Computed values

DFT-PBEsol gives Ca2Ni2Rh (Immm) a resistivity ρ at 300 K of 13.5 μΩ cm.

DFT (r2SCAN) gives HfNb3C4 (Cmmm) a spectral bandwidth of optical hyperbolicity of 0.00 eV, a metric chroma (C*) of 7, a L* value of 67, an a* value of 6, a b* (yellowness/blueness) of 4 and a minimum plasma energy over polarizations of 5.90 eV.

a hydrogen-like model (on r2SCAN's band mass) predicts that a Cu vacancy defect (v_Cu) in CuInGeSe4 (I-4) (remark: a hydrogen-like estimate) has an EA − E_VBM of the defect (HSE06) of 0.08 eV and a HSE06 energy separation between the deepest defect level and the nearest band edge of 0.08 eV.

DFT (r2SCAN) predicts that Ruddlesden-Popper Sr3Fe2O6 has a G-modulus of 61 GPa and an elastic modulus of 155 GPa.